Simulation summary

| Crystal | Space group | Case | Method | E_f [eV atom⁻¹] |
|---|---|---|---|---|
| CdIn2GeN4 | Pmn21 | - | r²SCAN | -0.1 |
| Ag32N | Pm-3m | no spin | r²SCAN | 0.1 |
| Al4Co2Fe | I4/mmm, No. 139 | - | r²SCAN | -0.3 |
| SnBeCu2Se4 | I-4, No. 82 | - | r²SCAN | -0.5 |